Calculated properties

Calculations on Cu(hfac)2 adsorbed on Al-terminated θ-CuAl2(001) precovered with 10.9 H per nm² (1.83 nm² cell, hfac: hexafluoroacetylacetonate) with rev-vdW-DF2 (remark: the surface itself rearranges; the layer rearranges into a higher form than its reference, and a lower one may exist; it may split as it lands) yield a net Bader charge on the adsorbate of -4.76 e, a work function change on adsorption of 0.09 eV and a highest harmonic wavenumber of the adsorbate of 3101 cm-1. Calculations on Al(CH3)2Cl adsorbed on Al-terminated Al3Ti(110) precovered with 3.6 CH3CH(CH3)O per nm² (1.4 nm² cell) with rev-vdW-DF2 (remark: the layer rearranges into a higher form than its reference, and a lower one may exist; an adsorbed state may be short-lived) yield a net Bader charge on the adsorbate of -0.05 e, a work function change on adsorption of 0.42 eV and a highest harmonic wavenumber of the adsorbate of 3001 cm-1.